Calculated properties

- amorphous InGaZnO4 of low density (5.24 g/cm³), In atom (bonded to 5 O at 2.03 to 2.28 Å), defect-free, quenched sample 6: HSE06 on r2SCAN geometries (remark: such values missed their lab check, which had only other elements; a learned potential made the glass) ¹¹⁵In quadrupolar coupling constant C_Q -409 MHz